First-principles data

Compound; Space group; System; Functional; Remark; Result
layer of adsorbed CH3O on aluminum-terminated RuAl (100); -; supercell area of 1.07 nm²; optB88-vdW//rev-vdW-DF2; not checked against measurements; "average formation energy per adsorbate at a coverage of 0.9 nm⁻², relative to gas-phase CH4, H2O and H2 -0.49 eV; average formation energy per adsorbate at a coverage of 2.8 nm⁻², relative to gas-phase CH4, H2O and H2 -0.52 eV; average formation energy per adsorbate at a coverage of 5.6 nm⁻², relative to gas-phase CH4, H2O and H2 -0.50 eV; average formation energy per adsorbate at a coverage of 7.4 nm⁻², relative to gas-phase CH4, H2O and H2 -0.45 eV; average formation energy per adsorbate at a coverage of 8.4 nm⁻², relative to gas-phase CH4, H2O and H2 -0.40 eV; average formation energy per adsorbate at a coverage of 11.2 nm⁻², relative to gas-phase CH4, H2O and H2 -0.01 eV"
zincblende GeSi; -; P at an interstitial site, ordered host, 1×10²⁰ defects per cm³ in charge state +1, excluding free-carrier scattering; r2SCAN + T-matrix and Boltzmann transport; "this method missed its lab check on dopants that give free carriers; the real, disordered material conducts heat much less well; rough, as an atom is too loosely held to be harmonic"; "defect contribution to the mean phonon scattering rate at 0.5 THz 0.0065 ns⁻¹; defect contribution to the mean phonon scattering rate at 1 THz 0.16 ns⁻¹; defect contribution to the mean phonon scattering rate at 1.5 THz 120 ns⁻¹; defect contribution to the mean phonon scattering rate at 2 THz 9.3 ns⁻¹; defect contribution to the mean phonon scattering rate at 3 THz 69 ns⁻¹; defect contribution to the mean phonon scattering rate at 4 THz 110 ns⁻¹"
the gas-phase dissociation Sn(O)Me⁺ (rearranged) → SnMe + O⁺; -; -; ωB97M-V//ωB97X-D3(BJ); not checked against measurements; dissociation energy D_0 12.13 eV
gas-phase reaction SnMe2(OH)2 → SnMe2(OH) + OH; -; -; CCSD(T)//PBE0-D3(BJ); not checked against measurements; bond-breaking enthalpy at 298 K 401.5 kJ mol⁻¹
amorphous In-Ga-Zn-O (In:Ga:Zn = 5:1:6); -; "Zn atom (neighbours O at 2.00, 2.00, 2.02, 2.05 and 2.44 Å; nearest metal Zn at 2.90 Å; 2.25 Å from the defect) at an O vacancy (charge +2; the missing O was bonded to 2 In and 2 Zn; nearest metals Zn at 2.3 Å, In at 2.4 Å, Zn at 2.5 Å, In at 2.6 Å and Zn at 3.0 Å)"; LAK on r2SCAN geometries; "such values missed their lab check; a learned potential made the glass; the sign means little, as η is near 1"; "⁶⁷Zn C_Q -16.9 MHz; quadrupole asymmetry parameter η 0.93"
gaseous PdCl2(PMe3); -; name: dichloro(trimethylphosphine)palladium; binary-encounter-Bethe (BEB) theory on Hartree-Fock orbitals with an ωB97M-V threshold; "not checked against measurements; Hartree-Fock's electronic state may differ from DFT's"; "Maxwellian-averaged ionization rate coefficient at an electron temperature of 2 eV 5.4e-16 m³/s; Maxwellian-averaged ionization rate coefficient at an electron temperature of 3 eV 4.4e-15 m³/s; Maxwellian-averaged ionization rate coefficient at an electron temperature of 5 eV 2.9e-14 m³/s; Maxwellian-averaged ionization rate coefficient at an electron temperature of 10 eV 1.5e-13 m³/s"
amorphous In-Ga-Zn-O (In:Ga:Zn = 1:3:2); -; "H atom (of a hydroxyl; nearest O at 0.974 and 2.28 Å; its O has Zn at 2.13 Å (which has 4 O), In at 2.24 Å (5 O), In at 2.31 Å (5 O)) at interstitial H (charge -1; as a hydroxyl; nearest metals Zn at 2.6 Å, In at 2.6 Å, In at 2.7 Å, Ga at 3.0 Å and Ga at 3.1 Å)"; LAK on r2SCAN geometries; "such values missed their lab check, which had only other elements; a learned potential made the glass; metals trap two of the electrons, and in HSE06 such forms are almost never as stable as charge +1"; "quadrupolar coupling C_Q(²H) 0.276 MHz; quadrupole asymmetry parameter η 0.01"
YRhB4; Pbam, no. 55; structure optimized with r2SCAN, axes chosen so that b > a > c; LAK; -; "a-axis ρ₀λ figure of merit in the constant-mean-free-path approximation 23.5 ×10⁻¹⁶ Ω m²; ρ₀λ product along b (constant mean free path approximation) 20.6 ×10⁻¹⁶ Ω m²; ρ₀λ product along c (constant mean free path approximation) 37.7 ×10⁻¹⁶ Ω m²; ρλ (constant λ, from direction-averaged σ) 25.5 ×10⁻¹⁶ Ω m²"
Rh; Fm-3m; Cr migration by the vacancy mechanism, path: the lowest for long-range travel, on Rh's site, paired with a vacancy of Rh; r2SCAN meta-GGA; the same calculation in PBEsol missed its lab check; "lowest eigenvalue of the saddle-point elastic dipole tensor relative to the orientation-averaged ground state (positive for lattice expansion) -0.5 eV; intermediate principal component of the activation elastic dipole, saddle point minus orientation-averaged ground state (positive if it expands the crystal) 0.7 eV; maximum eigenvalue of the elastic dipole difference P_saddle − ⟨P_gs⟩, with ⟨ ⟩ the average over orientations (positive = expansive) 10.6 eV"
layered hexagonal polymorph of AlN (kept unbuckled) with boron on 8.33% of all metal sites and every other basal plane left dopant-free; -; relaxed lattice, Al44B4N48 simulation cell; DFT (PBEsol); not checked against measurements; "cell length a 3.240 Å; c 4.215 Å"
polar orthorhombic (Pca21) ZrO2 with Si on 3.12% of the cation sites and uncompensated vacancies on 1.56% of the O sites; -; stress-free, one quasi-random Zr31SiO63 cell, uniform polarization reversal with oxygen crossing the cation planes, through Pbcm; DFT-LDA; "the same calculation in r2SCAN+rVV10 missed its lab check; real films switch at far lower fields"; "E_c (intrinsic, max. path slope, forward) 14.8 MV/cm; backward intrinsic coercive field (maximum-slope estimate from the switching path) 15.6 MV/cm"
cubic yttria; Ia-3, no. 206; H at an interstitial site, charge 0, spin 1/2, about C3 symmetry, nucleus: H with 6 O at 2.43 to 2.51 Å and 4 Y at 2.44 to 2.48 Å, part of the defect and with the most spin; HSE06 hybrid DFT; this charge is never the stable one; "eigenvalue of A(¹H) closest to zero 1135 MHz; ¹H A-tensor principal component of second-largest magnitude 1135 MHz; ¹H HFC A_zz (principal value of largest magnitude) 1137 MHz"
the gas-phase dissociative ionization e⁻ + HfCp2Cl → HfCp2⁺ + Cl + 2 e⁻; -; -; B2GP-PLYP-D3(BJ)//ωB97X-D3(BJ); not checked against measurements; minimum energy thermochemically required for the reaction at 0 K 10.79 eV
H at the asymmetric 60° grain boundary (-9 3 4)/(-5 -1 20) in C11b MoSi2; -; lowest-energy configuration found, 3.32 solute atoms/nm²; LAK + Landauer transport; "the same calculation in r2SCAN missed its lab check on pure metals' clean boundaries; the solute changed the boundary's structure; sensitive to the cell, as the crystal has few channels; may not be converged"; "added area-specific resistance vs. the undoped boundary 15.4 fΩ m²; specific resistance 41.6 fΩ m²; mean electron reflection probability for incidence from the (-9 3 4) grain 81.2 %; mean electron reflection probability for incidence from the (-5 -1 20) grain 83.6 %; Landauer G/A 0.01981 ×10¹⁵ S/m²"
gaseous [NiCl2]2; -; -; r2SCAN-D4//PBE0-D3(BJ); a ground state's spin is unsure; energy of the quintet relative to the singlet 2.7 kJ/mol
titanium diboride (TiB2); P6/mmm, no. 191; Ag atom occupying a Ti lattice site, element-rich limits at μ_i = μ_i(pure element) or where a vacancy formation energy reaches zero, other compounds neglected; optB86b-vdW on r2SCAN geometries; "not checked against measurements; may not be converged with the cell's size"; "heat of solution of bulk silver at the Ti-rich limit 6.73 eV; heat of solution of bulk silver at the B-rich limit 3.44 eV"